Calculated properties

BaPd2Sb2 (space group P4/mmm) by PET-OMat-S (machine-learned potential) → formation energy -0.69 eV/atom
FeMnNi (space group P3m1) by SCAN (remark: doubtful: it includes the strain energy of another functional's geometry) → formation energy 0.36 eV/atom
Ge$_{3}$S$_{2}$Se$_{2}$Te$_{2}$ (space group C2/m, monoclinic) by rev-vdW-DF2 → formation energy -0.11 eV/atom
Li$_{4}$GeSiTe$_{6}$ (space group Cm, monoclinic) by GGA-PBE → formation energy -0.52 eV/atom
Cu4S3Se (space group P3m1) by PBE+D3(BJ) (remark: doubtful: it includes the strain energy of another functional's geometry) → formation energy -0.16 eV/atom
HfNi$_{2}$Sb (space group P6$_{3}$/mmc, hexagonal) by r²SCAN (remark: doubtful: it includes the strain energy of another functional's geometry) → formation energy -0.55 eV/atom
InAlAsSb (space group P$\bar{4}$m2, tetragonal) by MACE-MPA-0 (machine-learned potential) → formation energy -0.22 eV/atom
CuScW2O8 (space group P2) by GGA-PBEsol → formation energy -2.27 eV/atom
B-α CsSnI$_{3}$ by GGA-PBE → formation energy -1.08 eV/atom
HfSiC$_{2}$ (space group R3m, rhombohedral) by rSCAN (remark: doubtful: it includes the strain energy of another functional's geometry) → formation energy -0.13 eV/atom
WTiCSi (space group R3m, rhombohedral) by PET-MAD-S 1.6 (machine-learned potential) → formation energy -0.44 eV/atom
Co2Ni2GeSi3 (space group Pm) by revPBE (remark: doubtful: it includes the strain energy of another functional's geometry) → formation energy -0.38 eV/atom
D022 HfAl3 (space group I4/mmm) by GGA-PBEsol → formation energy -0.40 eV/atom
Ba$_{3}$CoMnO$_{6}$ (space group R$\bar{3}$c, rhombohedral) by PBE+U → formation energy -2.40 eV/atom
InGa3Se4 (space group P3m1) by r2SCAN+rVV10+SOC → formation energy -0.65 eV/atom
tetragonal CsCuVN2 (space group P-4m2, no. 115) by DFT-LDA (remark: doubtful: it includes the strain energy of another functional's geometry) → formation energy -0.49 eV/atom
Cd5MgS2Se4 (space group P3m1) by PET-OMat-S (machine-learned potential) → formation energy -0.73 eV/atom
PtAg$_{4}$ (space group Immm, orthorhombic) by r²SCAN (remark: doubtful: it includes the strain energy of another functional's geometry) → formation energy -0.01 eV/atom
V2S2SeTe (space group P3m1) by DFT-LDA (remark: doubtful: it includes the strain energy of another functional's geometry) → formation energy -0.87 eV/atom
TiSi$_{2}$ (space group Fm$\bar{3}$m, cubic) by PW91 (remark: doubtful: it includes the strain energy of another functional's geometry) → formation energy 0.15 eV/atom; vs experiment: TiSi2 (Fddd): formation enthalpy = -42.9 kcal/mol (298 K)
MgZn (space group Pm-3m) by GGA-PBEsol (remark: doubtful: it includes the strain energy of another functional's geometry) → formation energy -0.05 eV/atom; vs experiment: MgZn (phase not stated): formation enthalpy = -17.6 kJ/mol
Sn$_{5}$Ge$_{3}$Si$_{4}$ (space group P3m1, trigonal) by GGA-PBEsol → formation energy 0.13 eV/atom
Sc$_{6}$GaN$_{7}$ (space group Immm, orthorhombic) by GGA-PBE → formation energy -1.62 eV/atom
Nb$_{5}$C$_{2}$N$_{3}$ (space group C2/m, monoclinic) by PET-OMat-S (machine-learned potential) → formation energy -0.80 eV/atom
Sr$_{3}$Zr$_{2}$SnO$_{9}$ (space group P4/mmm, tetragonal) by TPSS → formation energy -2.98 eV/atom
In$_{3}$Ga$_{2}$AlAs$_{6}$ (space group C2, monoclinic) by r2SCAN+D3(BJ) → formation energy -0.41 eV/atom
Sr$_{2}$TiPbO$_{6}$ (space group I4/m, tetragonal) by WC (remark: doubtful: it includes the strain energy of another functional's geometry) → formation energy -2.47 eV/atom
Ba$_{2}$Co$_{2}$OS$_{2}$F$_{2}$ (space group I4/mmm, tetragonal) by RPBE (remark: doubtful: it includes the strain energy of another functional's geometry) → formation energy -2.00 eV/atom
CaZnGeSe$_{3}$ (space group P$\bar{6}$, hexagonal) by GGA-PBE → formation energy -0.61 eV/atom
monoclinic Al6 Ga1 In1 N8 (space group Pm) by PET-OMAD-S (machine-learned potential) → formation energy -1.16 eV/atom
MgCu3O4 (space group Pm) by GGA-PBEsol → formation energy -1.00 eV/atom
Rb3TaO8 (space group I-42m) by LAK (remark: doubtful: it includes the strain energy of another functional's geometry) → formation energy -1.66 eV/atom